formula	system	theory	remark	reaction barrier referenced to the separately adsorbed reactants [eV]
reaction ZrCp2* + H* → Zr(Cp)* + CpH* on Si-terminated ZrSi2(021) (axes c < a < b)	-	rev-vdW-DF2	this method missed its lab check; the path may rise further; only an estimate, as no saddle converged	1.87
the reaction WO2Cl2* + SiH3* → WO2Cl* + SiH3Cl* on W(110)	-	r2SCAN+rVV10//rev-vdW-DF2	the same calculation in rev-vdW-DF2 missed its lab check; a pose with a barely broken bond is lower	1.21
SiBr* + H* → HBr* + Si* on the silicon-terminated (10-12) surface of NbSi2	-	optB88-vdW//rev-vdW-DF2	the same calculation in rev-vdW-DF2 missed its lab check; the saddle has no imaginary mode on a rigid slab	1.88
surface reaction H2O(ads) + Br(ads) → HBr(ads) + OH(ads) on Mo(110)	-	optB88-vdW//rev-vdW-DF2	the same calculation in rev-vdW-DF2 missed its lab check	1.31
hexagonal MoSi2(10-11) surface reaction MoCl5(ad) + H(ad) → MoCl4(ad) + HCl(ad) (Si termination)	-	optB88-vdW//rev-vdW-DF2	the same calculation in rev-vdW-DF2 missed its lab check; the surface itself rearranges; the saddle is only one stage's, and another may be higher; DFT didn't follow the whole path	1.51
reaction Ru(C2H5)Cp(CO)2* + H* → RuCp(CO)2* + C2H6* on Ru(0001) precovered with 7.5 H per nm²	slab cell with a surface area of 1.59 nm²	optB88-vdW//rev-vdW-DF2	the same calculation in rev-vdW-DF2 missed its lab check on clean surfaces' barriers; the path may rise further; only an estimate, as no saddle converged	1.09
reaction TiBr4* + Si* → TiBr3* + SiBr* on Si-terminated C49-TiSi2(021) (axes a < c < b)	-	rev-vdW-DF2	this method missed its lab check; the path may rise further; only an estimate, as no saddle converged	0.16
conversion of adsorbed Al(CH3)2Cl and adsorbed ScI3 into adsorbed Al(CH3)2ClI and adsorbed ScI2 on Al/Sc-terminated Al3Sc(111)	-	r2SCAN+rVV10//rev-vdW-DF2	the same calculation in rev-vdW-DF2 missed its lab check; only an estimate, as no saddle converged	1.37
the reaction (Cp)* + O* → cyclo[CCHCHCHCH]* + OH* on Ni(111)	-	RPBE//rev-vdW-DF2	-	1.59
HF* formation via H* + IrF* → HF* + Ir* on silicon-terminated IrSi(011) (axis convention b < a < c)	-	RPBE//rev-vdW-DF2	the saddle is only one stage's, and another may be higher; DFT didn't follow the whole path	0.78
SiN(CH3)2* + H* → HN(CH3)2* + Si* on the silicon-terminated (111) surface of NiSi2	-	RPBE//rev-vdW-DF2	the saddle is only one stage's, and another may be higher; DFT didn't follow the whole path	0.74
the reaction cyclo[CCCH2CH2CCCH2CH2]* + O* → cyclo[CCCH2CH2CCCH2CH]* + OH* on Ir(211)	-	rev-vdW-DF2	this method missed its lab check	1.60
Langmuir–Hinshelwood step NH3* + O* → NH2* + OH* on the Ni-terminated (100) face of δ-Ni2Si (lattice parameters b < a < c)	-	RPBE//rev-vdW-DF2	-	0.87
the reaction CH3CC* + O* → CH2CC* + OH* on Co(0001)	-	rev-vdW-DF2	this method missed its lab check	1.37
reaction H2O* + O* → 2 OH* on Sc/Si-terminated ScSi(010) (axes c < a < b)	-	rev-vdW-DF2	this method missed its lab check; the program warned about an electronic state; a lower minimum lies just before the saddle; the top lies below the separated reactants or products	-0.23
ZnCl_ads + H_ads → Zn_ads + HCl_ads on the (111) surface of copper	-	optB88-vdW//rev-vdW-DF2	the same calculation in rev-vdW-DF2 missed its lab check	1.46
surface reaction CH3OH(ads) + F(ads) → CH3O(ads) + HF(ads) on Rh(111)	-	optB88-vdW//rev-vdW-DF2	the same calculation in rev-vdW-DF2 missed its lab check; a lower minimum lies just before the saddle	0.11
conversion of adsorbed AlH(CH3)2Br and adsorbed TiBr3 into adsorbed Ti(CH3)Br3 and adsorbed AlH(CH3)Br on Al-terminated Al3Ti(110)	-	r2SCAN+rVV10//rev-vdW-DF2	the same calculation in rev-vdW-DF2 missed its lab check; may include the slab's own magnetism; the program warned about an electronic state	0.48
surface reaction H2* + Cl* → HCl* + H* on the Al/Ni-terminated NiAl(110) surface	-	RPBE//rev-vdW-DF2	DFT didn't follow the whole path	0.82
conversion of adsorbed RhCl(CO)2 and adsorbed AlI2 into adsorbed Rh(CO)2 and adsorbed AlClI2 on Al/Rh-terminated RhAl(110)	-	rev-vdW-DF2	this method missed its lab check; a pose with a barely broken bond is lower; close to its periodic image, so may depend on the cell's size	0.34
reaction H2* + F* → HF* + H* on Si-terminated MnP-type RhSi(011) (axes b < a < c)	-	r2SCAN+rVV10//rev-vdW-DF2	the same calculation in rev-vdW-DF2 missed its lab check; a lower path, on which other bonds change too, may exist	1.56
the reaction Ti(CH3)I3* + H* → TiI3* + CH4* on Al-terminated γ-TiAl(110)	-	optB88-vdW//rev-vdW-DF2	the same calculation in rev-vdW-DF2 missed its lab check	1.56
MoF6* + Si* → MoF5* + SiF* on Si-terminated Mo3Si(110)	-	optB88-vdW//rev-vdW-DF2	the same calculation in rev-vdW-DF2 missed its lab check	0.78
the reaction Al(CH3)2ClF* + IrF5* → Ir(CH3)F5* + Al(CH3)ClF* on Al/Ir-terminated IrAl(110)	-	r2SCAN+rVV10//rev-vdW-DF2	the same calculation in rev-vdW-DF2 missed its lab check; only an estimate, as no saddle converged	1.65
conversion of adsorbed Ta(CH3)3Cl2 and adsorbed SiCl3 into adsorbed Ta(CH3)3Cl and adsorbed SiCl4 on Si-terminated TaSi2(10-12)	-	RPBE//rev-vdW-DF2	-	1.58
reaction NH* + O* → OH* + N* on N/Ti-terminated TiN(100)	-	optB88-vdW//rev-vdW-DF2	the same calculation in rev-vdW-DF2 missed its lab check	1.38
the reaction Al(C2H5)3* + RuCl2(CO)3* → Al(C2H5)3Cl* + RuCl(CO)3* on Al-terminated RuAl(100)	-	r2SCAN+rVV10//rev-vdW-DF2	the same calculation in rev-vdW-DF2 missed its lab check; only an estimate, as no saddle converged	0.25